Q: What does DFT-HSE06 give for ZrVNbSb [I4/mmm]?
A: The mean density of states in a window of roughly ±0.2 eV centred on EF is 0.496 states/eV per atom.

Q: What does WC give for VAs2 [I4/mmm]?
A: The mean density of states in a window of roughly ±0.2 eV centred on EF is 0.660 states/eV per atom and the mean magnitude of the group velocity on the Fermi surface is 5.179 10⁵ m/s.